{"compound": "ScNbS2Se2", "space_group": "P3m1", "method": "PBE+D3(BJ)", "formation energy [eV atom⁻¹]": -1.10}
{"compound": "rubidium tetrachloropalladate (Rb2PdCl4)", "space_group": "P4/mmm", "method": "PBEsol", "unit cell dimension a [angstrom]": 7.156, "cell parameter along the c axis [angstrom]": 4.327, "calculated density [g/cm3]": 3.141, "mean nearest-neighbor separation [angstrom]": 2.592, "mean interatomic distance between palladium and its 4 nearest neighbouring atoms [angstrom]": 2.294, "experiment": "a = 7.27 Å (tetragonal, X-ray diffraction)"}
{"compound": "AuCu3-type LaPd3", "system": "(111) surface plane, 4.8 Å film", "method": "PBE", "remark": "doubtful: it includes the strain energy of another functional's geometry", "γ_surf [J m-2]": 0.95}
{"compound": "Ga3Al3P5As", "space_group": "Pmm2", "system": "Sn-on-P substitution (site 1 of 3), 1 in 10", "method": "PBE", "unit cell dimension a [angstrom]": 3.922, "lattice constant b [angstrom]": 11.96, "cell parameter along the c axis [angstrom]": 5.625, "average nearest-neighbor distance at the 4-coordinate dopant site [angstrom]": 2.618, "volume change per atom [%]": 3.239}
{"compound": "Sn2Ge3CSi4", "space_group": "Cm", "method": "MS2", "remark": "doubtful: it includes the strain energy of another functional's geometry", "SnGe2Si2–SnC2Si2 mixing energy (Cm endmembers as reference) [meV atom⁻¹]": 95.56}
{"compound": "titanium vanadium oxide TiVO4", "space_group": "Cmmm", "system": "(010) surface plane, 6.6 Å film", "method": "PBE", "max. atomic spin moment ms [μB]": 0.991}
{"compound": "Mg5Cd2O7", "space_group": "C2/m", "system": "neutral O vacancy (site 3 of 4), 42-atom cell", "method": "PBEsol", "mean outward NN displacement Δr around the defect [angstrom]": -0.015, "maximum host-atom displacement Δr_max [angstrom]": 0.679}
{"compound": "Si4SnGe3", "space_group": "Pm-3m", "method": "r2SCAN", "compression modulus [GPa]": 84}